First-principles data

Co₂RuGa₃ (space group P4/mmm, No. 123) was studied in r2SCAN, where its lightness (L*) equals 76, its CIELAB a* equals -1, its CIELAB b* equals 8 and its C* equals 9.
Ti₄Co₇Ge₆ (space group Im3̄m, No. 229) was studied in r2SCAN, where its lightness (L*) equals 79, its CIELAB a* equals -1, its CIELAB b* equals 2 and its C* equals 2.